Calculated properties

formula; space group; case; theory; WF [eV]; measured
Sc₂TiPt₃; Immm; (112) facet; DFT-r2SCAN; 3.98; -
GdPtZn₂; Cmcm; (001) facet; DFT-r2SCAN; 4.06; -
Ti₂Ge₃; Cmce; (150) facet; DFT-r2SCAN; 4.32; -
Ti₂Cr₃Si; P6₃/mmc; (101̄0) facet, spin polarization neglected; DFT-r2SCAN; 4.15; -
TaV₂ Laves phase; Fd3̄m; (211) facet; DFT (LDA); 4.30; -
CoGa2; P4/mmm; (100) surface; DFT-r2SCAN; 4.40; -
Y3Si2; P4/mbm; (301) surface; DFT-r2SCAN; 3.36; -
SrLaGa₄; P6/mmm; (101̄3) facet; DFT-r2SCAN; 3.35; -
ZrCoCu; Cmcm; (021) facet, spin polarization neglected; DFT-r2SCAN; 3.48; -
tantalum(III) nitride; P6₃/mmc; (101̄1) facet; DFT-r2SCAN; 3.70; TaN (phase not stated): work function 4.3 eV (film, approximate, gate metal)
BaCuP; P63/mmc; (10-12) surface; DFT-r2SCAN; 2.60; -
TlHo₃Te₂; Immm; (103) facet; r²SCAN+rVV10; 3.59; -
Sc₂SbS; Pnma; (111) facet; DFT-r2SCAN; 2.94; -
L21 Ni₂VAl; -; (211) facet, spin polarization neglected; DFT-PBEsol; 4.38; -
eta2-CuAl; -; (312̄) facet; DFT-r2SCAN; 4.36; -
TaNi₆Ga; P4/mmm; (111) facet, spin polarization neglected; DFT-r2SCAN; 4.72; -